First-principles data

DFT (r2SCAN) run on cubic nickel disilicide (#225), interstitial Cr (Cr_i) diffusion finished: QTAIM charge of Cr in the ground-state configuration = 0.42 e, magnetic moment of the chromium atom in the minimum-energy configuration = 0 μ_B, relaxation volume in the lowest-energy state = 5.4 Å³, shortest Cr-Si distance in the lowest-energy state = 2.42 Å, shortest Cr-Ni distance in the lowest-energy state = 2.72 Å
DFT (r2SCAN) run on tetragonal Ta4N5 (#87), interstitial Cr (Cr_i) diffusion finished: Q_B(Cr, TS) from Bader charge analysis = 1.56 e, transition-state chromium magnetic moment = 2.44 μ_B, relaxation volume ΔV_rel at the transition state = 10.6 Å³, shortest Cr–N separation in the transition-state geometry = 2.04 Å